Calculated properties

| Compound | Symmetry | Case | Theory | Result |
|---|---|---|---|---|
| Ge3NaSbTe5 | Cm | (31-2) face | r²SCAN+rVV10 | surface energy 0.37 J/m² |
| Ag2GeS3TeZn | Cm | neutral point defect V_Zn, Zn-rich | r²SCAN+rVV10 | formation energy 2.02 eV |